Simulation summary

Y$_{2}$Rh$_{3}$Si (space group R$\bar{3}$m, no. 166), neutral point defect Rh$_\text{Si}$, 24-atom cell by r²SCAN => mean radial displacement of the defect's first coordination shell (positive outward) 0.105 Å, maximum atomic displacement in the host lattice 0.147 Å
Ta$_{5}$W$_{2}$VC$_{8}$ (space group Cm, no. 8), neutral point defect Vac$_\text{Ta}$ (site 1 of 5), 48-atom cell by r²SCAN => mean radial displacement of the defect's first coordination shell (positive outward) 0.047 Å, maximum atomic displacement in the host lattice 0.318 Å
Mg$_{4}$Ta$_{3}$TiN$_{8}$ (space group R$\bar{3}$m, no. 166), neutral point defect V$_\text{Mg}$ (site 2 of 2), 32-atom cell by r²SCAN => mean radial displacement of the defect's first coordination shell (positive outward) 0.094 Å, maximum atomic displacement in the host lattice 0.105 Å
CaC6 (space group P63/mmc), neutral Ca vacancy, 42-atom cell by r²SCAN => mean radial displacement of the defect's first coordination shell (positive outward) -0.026 Å, maximum atomic displacement in the host lattice 0.054 Å
La$_{5}$YIn$_{6}$ (space group C2/m, no. 12), neutral point defect V$_\text{In}$ (next to 6 In, 7 La and 1 Y), 24-atom cell by r²SCAN => mean radial displacement of the defect's first coordination shell (positive outward) -0.048 Å, maximum atomic displacement in the host lattice 0.167 Å
La$_{2}$AgAl$_{7}$ (space group P$\bar{4}$m2, no. 115), neutral point defect La$_\text{Al}$ (site 2 of 5), 40-atom cell by r²SCAN => mean radial displacement of the defect's first coordination shell (positive outward) 0.201 Å, maximum atomic displacement in the host lattice 0.205 Å
Y$_{3}$AgIn$_{3}$Ge$_{2}$ (space group P31m, no. 157), neutral point defect V$_\text{In}$, 27-atom cell by r²SCAN => mean radial displacement of the defect's first coordination shell (positive outward) -0.042 Å, maximum atomic displacement in the host lattice 0.150 Å
Nb$_{6}$FeRh (space group Pm$\bar{3}$, no. 200), neutral point defect Nb$_\text{Rh}$, 32-atom cell by r²SCAN => mean radial displacement of the defect's first coordination shell (positive outward) 0.021 Å, maximum atomic displacement in the host lattice 0.023 Å
Al6P3AsSb2 (space group Pm), neutral P-on-Al antisite (site 5 of 6), 24-atom cell by r²SCAN => mean radial displacement of the defect's first coordination shell (positive outward) 0.039 Å, maximum atomic displacement in the host lattice 0.109 Å
Zr$_{2}$ZnN (space group P6$_{3}$/mmc, no. 194), neutral point defect V$_\text{Zn}$, 32-atom cell by r²SCAN => mean radial displacement of the defect's first coordination shell (positive outward) -0.018 Å, maximum atomic displacement in the host lattice 0.129 Å
W$_{2}$TiSi$_{2}$C$_{5}$ (space group P3m1, no. 156), neutral point defect V$_\text{Si}$ (site 2 of 2), 40-atom cell by r²SCAN => mean radial displacement of the defect's first coordination shell (positive outward) 0.254 Å, maximum atomic displacement in the host lattice 0.347 Å
SrPbCdO2Cl2 (space group Cm), neutral Cd vacancy, 28-atom cell by r²SCAN => mean radial displacement of the defect's first coordination shell (positive outward) 0.028 Å, maximum atomic displacement in the host lattice 0.253 Å
ScPdAuZn (space group F$\bar{4}$3m, no. 216), neutral point defect Sc$_\text{Pd}$, 32-atom cell by r²SCAN => mean radial displacement of the defect's first coordination shell (positive outward) 0.130 Å, maximum atomic displacement in the host lattice 0.155 Å
AuGaSe2 (space group P42/m), neutral Se vacancy, 32-atom cell by r²SCAN => mean radial displacement of the defect's first coordination shell (positive outward) -0.219 Å, maximum atomic displacement in the host lattice 0.813 Å
SnGeSTe (space group Pm), neutral S-on-Te antisite, 32-atom cell by GGA-PBEsol => mean radial displacement of the defect's first coordination shell (positive outward) -0.122 Å, maximum atomic displacement in the host lattice 0.185 Å
CsRbK$_{2}$OI$_{2}$ (space group I4mm, no. 107), neutral point defect Cs$_\text{Rb}$, 35-atom cell by r²SCAN => mean radial displacement of the defect's first coordination shell (positive outward) 0.001 Å, maximum atomic displacement in the host lattice 0.115 Å
Zn$_{7}$S$_{5}$SeTe (space group R3m, no. 160), neutral point defect V$_\text{Zn}$ (site 6 of 7), 42-atom cell by r²SCAN => mean radial displacement of the defect's first coordination shell (positive outward) -0.014 Å, maximum atomic displacement in the host lattice 0.173 Å
VMo$_{4}$Ge$_{3}$ (space group C2/c, no. 15), neutral point defect Mo$_\text{V}$, 32-atom cell by r²SCAN => mean radial displacement of the defect's first coordination shell (positive outward) 0.041 Å, maximum atomic displacement in the host lattice 0.051 Å
LaY$_{2}$Lu$_{3}$O$_{9}$ (space group Cm, no. 8), neutral point defect Lu$_\text{Y}$ (site 1 of 2), 30-atom cell by r²SCAN => mean radial displacement of the defect's first coordination shell (positive outward) -0.040 Å, maximum atomic displacement in the host lattice 0.255 Å
Ti$_{2}$Al$_{2}$Hf$_{2}$C$_{5}$ (space group R$\bar{3}$m, no. 166), neutral point defect V$_\text{Hf}$, 33-atom cell by r²SCAN => mean radial displacement of the defect's first coordination shell (positive outward) 0.164 Å, maximum atomic displacement in the host lattice 0.205 Å
Ca6LaTe8 (space group I4/mmm), neutral Ca vacancy, 30-atom cell by r²SCAN => mean radial displacement of the defect's first coordination shell (positive outward) 0.023 Å, maximum atomic displacement in the host lattice 0.051 Å
BaFeSi3 (space group I4mm), neutral Fe vacancy, 25-atom cell by r²SCAN => mean radial displacement of the defect's first coordination shell (positive outward) 0.533 Å, maximum atomic displacement in the host lattice 0.566 Å
Zr$_{2}$Pt$_{3}$NiSi$_{4}$ (space group P$\bar{4}$m2, no. 115), neutral point defect V$_\text{Si}$ (site 2 of 3), 40-atom cell by r²SCAN => mean radial displacement of the defect's first coordination shell (positive outward) -0.019 Å, maximum atomic displacement in the host lattice 0.052 Å
Sn$_{3}$Ge$_{2}$Si$_{7}$ (space group P3m1, no. 156), neutral point defect V$_\text{Sn}$ (site 3 of 3), 48-atom cell by r²SCAN => mean radial displacement of the defect's first coordination shell (positive outward) -0.794 Å, maximum atomic displacement in the host lattice 2.682 Å